DFT results

trigonal CsTiO6Cl (P312, #149), under biaxial strain of +2.4% in the (0001) plane by r2SCAN-L → energy relative to the unstrained cell 11.35 meV/atom, mean in-plane stress, positive in tension 5.080 GPa
delafossite LaCuO2, under biaxial strain of -2.4% in the (0001) plane by PET-OMAD-S (machine-learned potential) → energy relative to the unstrained cell 7.381 meV/atom, mean in-plane stress, positive in tension -1.932 GPa
rhombohedral Al5PBi2Sb2 (R3m, #160), under biaxial strain of +0.8% in the (0001) plane by PBEsol → energy relative to the unstrained cell 1.244 meV/atom, mean in-plane stress, positive in tension 0.870 GPa
3R-MoSe2, uniaxially strained by +1.5% along [11-20], zero transverse strain by rev-vdW-DF2 → energy relative to the unstrained cell 2.253 meV/atom, uniaxial stress, positive in tension 2.488 GPa
trigonal Pb2SnSe2Te (P-3m1, #164), under biaxial strain of +3% in the (10-10) plane by r2SCAN → energy relative to the unstrained cell 13.12 meV/atom, mean in-plane stress, positive in tension 2.236 GPa
Sc2S3 (R-3c), +1.6% biaxial strain in the (11-20) plane by r2SCAN+rVV10 → energy relative to the unstrained cell 4.505 meV/atom, mean in-plane stress, positive in tension 2.132 GPa
Ge-III, under biaxial strain of +1.5% in the (001) plane by SevenNet-0 (machine-learned potential) → energy relative to the unstrained cell 1.443 meV/atom, mean in-plane stress, positive in tension 0.697 GPa
monoclinic TaNbAs4 (Cm, #8), under uniaxial strain of -1.5% in the [001] direction by MACE-MPA-0 (machine-learned potential) → energy relative to the unstrained cell 2.348 meV/atom, uniaxial stress, positive in tension -2.722 GPa
monoclinic Ca5NbO6 (C2/m, #12), under uniaxial strain of +1.2% in the [100] direction by PET-OMat-S (machine-learned potential) → energy relative to the unstrained cell 1.083 meV/atom, uniaxial stress, positive in tension 2.113 GPa
zinc-blende CdSe (F-43m), +1.5% uniaxial strain along [111] by SevenNet-0 (machine-learned potential) → energy relative to the unstrained cell 0.998 meV/atom, uniaxial stress, positive in tension 0.719 GPa
tetragonal Ga3NAs2 (I-4m2, #119), under biaxial strain of +0.5% in the (001) plane by MS-PBEl → energy relative to the unstrained cell 0.463 meV/atom, mean in-plane stress, positive in tension 0.503 GPa
hcp Al, +3.6% shear deformation between [1-100] and [0001] by HSE06 (remark: doubtful) → energy relative to the unstrained cell 1.381 meV/atom